Task: estimate the r²SCAN-D4//ωB97X-D3(BJ) result for the reaction (SiCl3)2O(g) + e⁻ → SiCl3OSiCl2⁺(g, rearranged) + Cl⁻(g) + e⁻ (parent molecule: hexachlorodisiloxane) (remark: not checked against measurements).
Answer: thermochemical reaction threshold ΔE(0 K) 8.35 eV

Task: estimate the HSE06 result for Sb at the N position in beta-silicon nitride (charge -1, spin 1/2, on the N site with 3 Si at a mean 1.74 Å, about Cs symmetry, nucleus: Si with 4 N at 1.68 to 1.75 Å, 3.1 Å from the atom with the most spin, mean of 2 alike) (remark: this charge is never the stable one).
Answer: net spin within the atom's Voronoi cell 0.030 electrons, net s-electron spin within the atom's projector augmented-wave sphere 0.011 electrons, p-projected spin magnetization within the atom's PAW sphere 0.015 electrons and d-orbital spin population in the atom's PAW sphere 0.003 electrons